α-alumina, Si–C defect pair (Si_Al–C_Al), charge -1, C1 symmetry, local vibrational mode: the 3rd highest of 5 by r²SCAN => fraction of the mode's kinetic energy localized on the defect's Si atom 0.36, mode kinetic energy fraction on O at 1.63 Å from the defect's Si 0.24, mode kinetic energy fraction on O at 1.61 Å from the defect's Si 0.22, mode kinetic energy fraction on O at 1.60 Å from the defect's Si 0.09, angle of the mode eigenvector to the crystallographic c axis at the defect's silicon atom 84 °
amorphous In-Ga-Zn oxide (In:Ga:Zn = 1:4:1), O atom (bonded to 3 Ga; 3.82 Å from the defect) (the higher in coupling of 2 such) at an O vacancy holding two H (charge 0; as two H on metals; the missing O was bonded to 2 Ga and 1 Zn; nearest metals Ga at 1.8 Å, Ga at 2.4 Å, Zn at 2.6 Å, Ga at 3.0 Å and Ga at 3.6 Å) by r²SCAN (remark: such values missed their lab check; a learned potential made the glass; includes a lasting rearrangement of the glass) => ¹⁷O quadrupolar coupling constant C_Q 5.70 MHz, quadrupolar asymmetry parameter ηQ 0.04
vapor-phase conversion of CrO2Cl2 and CH3 into CrO2Cl and CH3Cl by an abstraction mechanism by transition-state theory with Eckart tunneling on CCSD(T)//ωB97X-D3(BJ) (remark: not checked against measurements; its basis overbinds saddles with such heavy atoms, so the barrier is probably too low) => log10 of the high-pressure-limit rate constant (cm³ molecule⁻¹ s⁻¹) at 100 °C -14.2, log10 of the high-pressure-limit rate constant (cm³ molecule⁻¹ s⁻¹) at 200 °C -13.8, log10 of the high-pressure-limit rate constant (cm³ molecule⁻¹ s⁻¹) at 300 °C -13.4, log10 of the high-pressure-limit rate constant (cm³ molecule⁻¹ s⁻¹) at 400 °C -13.2
a-In–Ga–Zn–O with cation ratio In:Ga:Zn = 5:1:3, O atom (bonded to 3 In and 1 Zn; 3.28 Å from the defect) at an O vacancy holding one H (charge +1; as H on metal; the missing O was bonded to 2 In and 2 Zn; nearest metals Zn at 1.8 Å, In at 2.2 Å, In at 2.2 Å, Zn at 2.9 Å and Zn at 3.5 Å) by r²SCAN (remark: not checked against measurements; a learned potential made the glass; without the cell's charged background, about 0.2 eV higher per unit of positive charge; with the core hole its sign may differ) => initial-state chemical shift of the O 1s binding energy from its mean in the defect-free film 0.36 eV, defect-induced initial-state shift in the O 1s binding energy of the same atom 0.06 eV
rutile cell of 12 TiO2 formula units in which 4 Zn and 8 Sb occupy Ti sites, lowest-energy ordering found, zero-stress cell, space group P42/mnm, a and b of the ideal rutile cell chosen so that a ≤ b, single domain at 0 K under fixed strain by PBEsol (remark: the same calculation in r2SCAN+rVV10 missed its lab check; the gap is narrow, which makes responses unsure; undoped rutile TiO2 comes out much too soft) => ΔD/(ε0 ΔE) along b between E = ±1 MV/cm 14.3, induced polarization ΔP along b at E = 1 MV/cm 1.18 μC/cm2, volumetric capacitive energy density at 1 MV cm⁻¹ along b 0.60 J/cm³
bilayer of WSSe (S-W-Se from the bottom) over WSSe (Se-W-S from the bottom) at the stacking midway between AbA BcB and AbA CaC, +2% equibiaxial strain, bottom-up stacking notation, uppercase anions by HSE06-D3(BJ) on r²SCAN+rVV10 geometries (remark: not checked against measurements; sensitive to the layer spacing, which this method didn't relax) => ΔE relative to AbA BcB stacking 29.01 meV per unit cell
gaseous BMeCl2, name: dichloro(methyl)borane by binary-encounter-Bethe (BEB) theory on G0W0 levels//ωB97X-D3(BJ) (remark: not checked against measurements) => total EI cross section (100 eV) 11.1 Å², total EI cross section (200 eV) 8.59 Å², total EI cross section (500 eV) 4.93 Å², total EI cross section (1000 eV) 2.96 Å²
amorphous InGaO_x (In/Ga = 2/1), Ga atom (neighbours O at 1.83, 1.89 and 1.90 Å; H at 1.53 Å; nearest metal Ga at 2.88 Å; 1.53 Å from the defect) at interstitial H (charge -1; as H on metal; nearest metals Ga at 1.5 Å, In at 2.5 Å, Ga at 2.6 Å, Ga at 3.1 Å and In at 3.4 Å) by HSE06 ΔSCF on r²SCAN geometries (remark: not checked against measurements; a learned potential made the glass; usually not the lowest form at this charge; includes a lasting rearrangement of the glass; without the cell's charged background, about 0.2 eV higher per unit of positive charge) => Ga 2p binding energy relative to the average for gallium in the defect-free film -0.04 eV
silicon-I, F–Se defect pair (F_i–Se_Si), net magnetization 0 μB (q = +1), 1 μB (q = 0) by DD-r²SCAN (remark: it has rearranged away from the named sites; such values missed their lab check) => ΔE_rel at q = +1, initial geometry q = 0 0.02 eV, S (q = +1, from the q = 0 geometry) 2.5, effective mode energy in charge state +1, one-dimensional +1/0 configuration coordinate 9 meV, ΔE_rel at q = 0, initial geometry q = +1 0.02 eV, S (q = 0, from the q = +1 geometry) 2.5, effective mode energy in charge state 0, one-dimensional +1/0 configuration coordinate 9 meV
CH3CCH(ads) → CH2CCH(ads) + H(ads) on the Rh(100) surface by rev-vdW-DF2 (remark: not checked against measurements) => energy of reaction with all species adsorbed separately 0.02 eV
c-boron nitride, Si–Si defect pair (Si_B–Si_B), charge +1, spin 1/2, about C2v symmetry, nucleus: N with 4 B at 1.57 to 1.58 Å, 2.93 Å from the atom with the most spin by HSE06 => integrated p spin density inside the atomic PAW sphere 0.006 electrons
a-Ga2O3, O atom (bonded to 3 Ga; 2.66 Å from the defect) at an O vacancy with one H 2.4 Å away (charge -1; as H on metal; the missing O was bonded to 4 Ga; the metals nearest to the vacant site are Ga at 1.2 Å, Ga at 1.5 Å, Ga at 3.2 Å, Ga at 3.4 Å and Ga at 3.4 Å) by r²SCAN (remark: not checked against measurements; a learned potential made the glass; metals trap two of the electrons; without the cell's charged background, about 0.2 eV higher per unit of positive charge; with the core hole its sign may differ) => initial-state chemical shift of the O 1s binding energy from its mean in the defect-free film 0.00 eV, defect-induced initial-state shift in the O 1s binding energy of the same atom 0.16 eV
amorphous InGaO_x (In/Ga = 3/1), H atom (of a hydroxyl; nearest O at 1.004 and 1.60 Å; its O has In at 2.24 Å (which has 6 O), In at 2.28 Å (5 O), In at 2.33 Å (6 O)) at interstitial H (charge +1; as a hydroxyl; nearest metals In at 2.6 Å, In at 2.6 Å, In at 2.6 Å, In at 2.8 Å and In at 3.2 Å) by LAK on r²SCAN geometries (remark: such values missed their lab check, which had only other elements; a learned potential made the glass; includes a lasting rearrangement of the glass) => ²H quadrupole coupling C_Q (eQV_zz/h) 0.178 MHz, quadrupolar asymmetry parameter ηQ 0.04
gas-phase dissociative ionization e⁻ + HfF(NMe2)3 → HfF(NMe2)2 + NMe2⁺ (rearranged) + 2 e⁻ by PBE0-D3(BJ)//ωB97X-D3(BJ) (remark: not checked against measurements) => thermodynamic threshold (T = 0 K) 9.80 eV
a-In–Ga–Zn–O with cation ratio In:Ga:Zn = 1:3:2, O atom (bonded to 1 In, 1 Ga and 2 Zn; 3.89 Å from the defect) at interstitial H (charge +1; as a hydroxyl; nearest metals Zn at 2.5 Å, Zn at 2.5 Å, In at 2.6 Å, In at 2.7 Å and In at 2.8 Å) by r²SCAN (remark: not checked against measurements; a learned potential made the glass; without the cell's charged background, about 0.2 eV higher per unit of positive charge; with the core hole its sign may differ) => initial-state chemical shift of the O 1s binding energy from its mean in the defect-free film 0.15 eV, defect-induced initial-state shift in the O 1s binding energy of the same atom 0.02 eV
the aqueous cleavage of the Si-O bond of Si(OH)3-OH by water (helped by acetic acid), 3 further explicit waters, etchant at 1 mol/L, associative path by ωB97M-V/C-PCM//B3LYP-D4 (remark: this method missed its lab check) => ΔG(separated reactants → reactant complex) at 25 °C 15.3 kJ/mol, free energy of activation from the separated reactants to the first transition state at 25 °C (Si–O bond formation with 2 hydrogen transfers) 75.0 kJ/mol, free energy ΔG of the reaction intermediate referenced to infinitely separated reactants (adduct, 25 °C) 51.2 kJ/mol, ΔG of TS2 vs. separated reactants (Si–O cleavage, 25 °C) 50.5 kJ/mol, Gibbs free energy of the product complex relative to the separated reactants at 25 °C 16.2 kJ/mol
interstitial H in amorphous In-Sb oxide (In:Sb = 5:1), mean over sites by HSE06 (remark: a learned potential made the glass; not checked against measurements; the RPA puts such levels lower in energy) => (+1/-1) transition level below the conduction band minimum (only hydride configurations counted for charge -1) -1.46 eV
diniobium nitride (Nb2N) in #162, vacancy-mediated Mg diffusion, on the Nb sublattice, in a pair with one Nb vacancy by optB86b-vdW on r²SCAN geometries (remark: not checked against measurements) => binding energy of the solute–vacancy pair (positive values mean binding) 0.08 eV
monoclinic HfO2 in P21/c, Hg on Hf's site, charge -3, spin 1/2, about C1 symmetry, nucleus: Hf with 7 O at 2.06 to 2.21 Å, 3.89 Å from the atom with the most spin by HSE06 (remark: this charge is never the stable one; the isotropic part lacks core polarization) => ¹⁷⁷Hf A-tensor eigenvalue of smallest magnitude 5.72 MHz, ¹⁷⁷Hf principal hyperfine coupling constant (middle by magnitude) 6.13 MHz, largest-magnitude principal value of the ¹⁷⁷Hf hyperfine tensor 7.94 MHz
the aqueous cleavage of the Si-Si bond of SiH3-SiH3 (a cluster model of silicon) by water, 6 further explicit waters, in pure water, associative path by PBE0-D3(BJ)/SMD//B3LYP-D4 (remark: this method missed its lab check) => ΔG(separated reactants → reactant complex) at 25 °C 23.0 kJ/mol, free energy of activation from the separated reactants to the first transition state at 25 °C (Si–O bond formation with 2 hydrogen transfers) 100.2 kJ/mol, ΔG for forming the first intermediate, an adduct, from the separate reactants at 25 °C 95.4 kJ/mol, free energy of the second transition state (Si–Si bond breaking) with respect to the isolated reactants at 25 °C 115.3 kJ/mol, G_rel of intermediate 2 after bond scission and attachment of a new group to the center (25 °C, reference: separated reactants) 97.2 kJ/mol, ΔG(TS3, H transfer) vs. separated reactants at 25 °C 94.9 kJ/mol
vapor-phase conversion of AlF3 and GeH3 into AlF2 and GeH3F by an abstraction mechanism by CCSD(T)//ωB97X-D3(BJ) => heat of reaction ΔH at 298 K 120.0 kJ/mol
O interstitial (O_i) near the interface, o-Hf0.5Zr0.5O2(100) on a-SiO2, 0.4 Å into the orthorhombic Hf0.5Zr0.5O2 from interface 2, bonded to 1 Hf + 1 Si + 1 Zr at charge +2, bonded to 1 Hf + 1 Si + 1 Zr at charge -2 by HSE06 (remark: one site in one model; a metastable level; the defect moves or rebonds away from this site; this method missed its lab check; includes rebonding) => vertical -1→-2 CTL above the VBM of o-Hf0.5Zr0.5O2 4.87 eV, reorganization energy in the final charge state, q = -1 → -2 3.40 eV, ΔQ = (Σ mi ΔR_i²)^½ between charge states -1 and -2 15.8 amu^½ Å
interstitial hydrogen near the interface of an Al2O3 layer on In-terminated InP(001), 1.7 Å into the InP from interface 2, the lower cation-terminated (001) face of InP against Al2O3, bonded to 1 P at charge +1, bonded to 1 P at charge -1, Fermi level at the VBM of InP, against H2 molecules by r²SCAN (remark: one site in one model; not checked against measurements) => formation energy (q = +1) -0.33 eV, formation energy (q = 0) 0.87 eV
Al2O3 on In0.5Ga0.5As(110), O atom (bonded to 3 Al at 1.76 to 1.86 Å; 3.3 Å from the defect's centre; 1.7 Å into the amorphous Al2O3 from the interface) at a Ga dangling bond (backed by three As) with added F (charge 0; 0.6 Å into the In0.5Ga0.5As from the interface) in a stack by PBEsol ΔSCF on HSE06 geometries (remark: atoms' shifts narrowly missed their lab check; one small model of the interface; the alloy is an ordered stand-in) => O 1s core-electron binding energy shift (ΔCEBE), zeroed at the interior average of the amorphous Al2O3 film without the defect -0.72 eV, O 1s core-level shift in the initial-state approximation, relative to the average for atoms inside the amorphous Al2O3 in the absence of the defect -0.35 eV, O 1s binding energy shift arising from final-state effects, relative to the average line inside the amorphous Al2O3 in the absence of the defect -0.37 eV
(0001)-oriented hexagonal La2O3 with a hydroxylated surface carrying 10.0 OH sites per nm², C atom (bonded to H and 2 C, and to La of the surface) of intact adsorbed acetylacetone (enol), coverage 0.83 × 10¹⁴ cm⁻² by PBEsol ΔSCF on r²SCAN+rVV10 geometries (remark: its lab check passed, but had no case like this; one of several forms of this termination; the surface is metastable, as it has a lower form; at best metastable, as a reacted form is lower; a bond of the surface opens; a little less sure, as it converged slowly) => C 1s BE (vs. E_vac of the adsorbate-free surface, one-point calibration to experiment) 287.47 eV
subsurface F interstitial in IrAl(110) (Al/Ir termination), F adlayer at 5.9 at./nm² (3 at./cell), most weakly held atom buried at its energetically preferred site 2.15–4.3 Å down, rest of the layer still on the surface by rev-vdW-DF2 (remark: a whole plane shifted sideways, so it may depend on the slab's size; metastable, as a structure with a displaced host atom lies over 1 eV lower) => maximum host displacement Δr_max due to all F atoms in the cell 0.79 Å, lattice distortion energy of the host per cell, induced by all F atoms together 4.22 eV
a-In–Ga–Zn–O with cation ratio In:Ga:Zn = 4:1:1, O atom (neighbours Zn at 1.90 Å (which has 3 O), In at 2.11 Å (5 O), In at 2.14 Å (6 O), In at 2.46 Å (6 O); 2.28 Å from the defect) at an O vacancy (charge +2; the missing O was bonded to 2 In and 1 Zn; nearest metals In at 2.3 Å, Zn at 2.4 Å, In at 2.6 Å, Zn at 2.9 Å and In at 3.1 Å) by HSE06 on r²SCAN geometries (remark: such values missed their lab check; a learned potential made the glass; the sign means little, as η is near 1) => ¹⁷O quadrupolar coupling constant C_Q -1.91 MHz, quadrupolar asymmetry parameter ηQ 1
cubic diamond (carbon), substitutional Cr, minimum-energy configuration at every charge state by HSE06 => relaxation volume ΔV_rel of the -1 charge state, Fermi energy at the valence band edge 10.1 Å^3, Ω_rel for q = -1 with EF at the conduction-band minimum 9.2 Å^3, biaxial strain coefficient of the defect formation energy ((001) plane, tensile positive), lowest value over all orientations, charge state -1, Fermi energy at the valence-band edge -546 meV/%, max. slope of formation energy vs. (001) biaxial tensile strain across orientational variants of the defect, q = -1, EF = VBM -470 meV/%, minimum ∂E_form/∂ε over orientations, uniaxial tension along [110] with lateral relaxation, charge state -1, Fermi level at Ev -270 meV/%, formation energy change per unit tensile strain under [110] uniaxial stress, highest value over orientations, q = -1, EF at the valence band maximum -233 meV/%
the gas-phase abstraction SiH3N(CH3)2 + CF3 → SiH2N(CH3)2 + CHF3 by transition-state theory with Eckart tunneling on ωB97M-V//ωB97X-D3(BJ) => log10(k∞/k_coll) at 100 °C -6.0, log10(k∞/k_coll) at 200 °C -5.8, log10(k∞/k_coll) at 300 °C -5.6, log10(k∞/k_coll) at 400 °C -5.4
the reaction Ir(EtCp)(chd)* → Ir(cyclo[C(CH2CH2)CHCHCHCH])(chd)* + H* on Ir(100), chd: 1,3-cyclohexadiene by harmonic transition-state theory on RPBE//rev-vdW-DF2 (remark: an adsorbed state has a lower form, perhaps behind a barrier) => log10(kf/s⁻¹) at 200 °C 2.0, log10(kf/s⁻¹) at 300 °C 3.8, log10(kf/s⁻¹) at 400 °C 5.0
gaseous Zr(GeH3)Cl3, name: trichloro(germyl)zirconium by G0W0@ωB97X-D3(BJ)//ωB97X-D3(BJ) (remark: not checked against measurements) => ionization energy of occupied level 1, counted from the highest, degenerate levels grouped 9.6 eV, ionization energy of occupied level 2, counted from the highest, degenerate levels grouped 12.0 eV, ionization energy of occupied level 3, counted from the highest, degenerate levels grouped 12.2 eV, ionization energy of occupied level 4, counted from the highest, degenerate levels grouped 12.6 eV, ionization energy of occupied level 5, counted from the highest, degenerate levels grouped 12.9 eV, ionization energy of occupied level 6, counted from the highest, degenerate levels grouped 13.5 eV
gas-phase reaction Cu(Me-amd) + NH2 → Cu(CH3NC(CH3)NCH2) + NH3, Me-amd: N,N'-dimethylacetamidinate by PW6B95-D3(BJ)//ωB97X-D3(BJ) (remark: the same calculation in ωB97M-V missed its lab check on transition metals' reaction enthalpies) => heat of reaction ΔH at 298 K -123.3 kJ/mol